Computed values

At the r²SCAN level, a Zn atom (bonded to 4 O; 3.95 Å from the defect) at an O vacancy holding one H (charge +1; as H on metal; the missing O was bonded to 2 Ga and 1 Zn; nearest metals Zn at 2.2 Å, Ga at 2.2 Å, Ga at 2.4 Å, Zn at 2.8 Å and Ga at 3.2 Å) in InGaZnO4 with an amorphous structure (remark: not checked against measurements; a learned potential made the glass; without the cell's charged background, about 0.2 eV higher per unit of positive charge; with the core hole its sign may differ) shows an initial-state Zn 1s core-level shift (CLS) from the mean Zn binding energy in the defect-free film of 0.07 eV and an initial-state Zn 1s core-level shift (CLS) from the same atom's binding energy in the pristine structure of -0.02 eV.